Calculations on bis(acetylacetonato)dioxomolybdenum adsorbed on a full inhibitor layer of acetylacetone (enol) (bound by Hacac → C5H7O2* + ½ H2; 2.7 per nm²), less one molecule per cell, on bare W(110) (1.48 nm² cell, gas at 10 Pa) with transition-state theory on rev-vdW-DF2//r²SCAN+rVV10 (remark: not checked against measurements; with estimated vibrations) yield a log10 θ_mol,eq (fractional, non-reactive) at 250 °C of 0.0. With transition-state theory on r²SCAN+rVV10, we obtain for tricarbonyl(trimethylenemethane)ruthenium adsorbed on a full inhibitor layer of diethyl disulfide (bound by Et2S2 → 2 C2H5S*; 2.5 per nm²), less one molecule per cell, on bare (0001) face of ruthenium (supercell area 1.57 nm², p_gas = 10 Pa) (remark: not checked against measurements; with estimated vibrations) a log10 θ_mol,eq (fractional, non-reactive) at 250 °C of 0.0. Calculations on HfCl4 adsorbed on a full inhibitor layer of aniline (bound by aniline → aniline*; 3.3 per nm²), less one molecule per cell, on amorphous HfO2 with 6.7 F per nm² (1.19 nm² cell, gas at 10 Pa) with transition-state theory on HSE06-D3(BJ)//r²SCAN+rVV10 (remark: not checked against measurements; it binds more strongly between the inhibitors; one patch of a glass that a learned potential made; the slab has a lower form; with estimated vibrations) yield a log10 θ_mol,eq (fractional, non-reactive) at 250 °C of 0.0. With transition-state theory on rev-vdW-DF2//r²SCAN+rVV10, we obtain for bis(cyclopentadienyl)nickel adsorbed on a full inhibitor layer of butanethiol (bound by BuSH → C4H9S* + ½ H2; 5.6 per nm²), less one molecule per cell, on clean TiN(100) (supercell area 1.78 nm², p_gas = 10 Pa) (remark: not checked against measurements; the reference layer relaxed to a lower form; with estimated vibrations) a log10 θ_mol,eq (fractional, non-reactive) at 250 °C of -9.6. Calculations on SiH2I2 adsorbed on a full inhibitor layer of (dimethylamino)trimethylsilane (bound by SiMe3(NMe2) + H* → SiC3H9* + C2H7N; 2.8 per nm²) on a-SiO₂ (4.1 OH/nm²) (supercell area 1.45 nm², p_gas = 10 Pa) with transition-state theory on optB88-vdW//r²SCAN+rVV10 (remark: not checked against measurements; one patch of a glass that a learned potential made; the slab has a lower form; with estimated vibrations) yield a log10 θ_mol,eq (fractional, non-reactive) at 400 °C of -9.6. With transition-state theory on r²SCAN+rVV10, we obtain for tricarbonyl(trimethylenemethane)ruthenium adsorbed on a full inhibitor layer of (dimethylamino)trimethylsilane (bound by SiMe3(NMe2) → SiC3H9* + C2H6N*; 1.1 per nm²), less one molecule per cell, on O-precovered Mo(110) (θ = 0.5 ML, threefold hollows, 2×1 structure) (supercell area 1.82 nm², p_gas = 10 Pa) (remark: not checked against measurements; with estimated vibrations) a log10 θ_mol,eq (fractional, non-reactive) at 250 °C of -6.8. Calculations on tetrakis(dimethylamido)hafnium adsorbed on a full inhibitor layer of butyltrihydroxysilane (bound by Si(nBu)(OH)3 → SiC4H11O3* + ½ H2; 5.4 per nm²) on bare (111) face of copper (supercell area 1.48 nm², p_gas = 10 Pa) with transition-state theory on optB88-vdW//r²SCAN+rVV10 (remark: not checked against measurements; the reference layer relaxed to a lower form; with estimated vibrations) yield a log10 θ_mol,eq (fractional, non-reactive) at 250 °C of -9.2.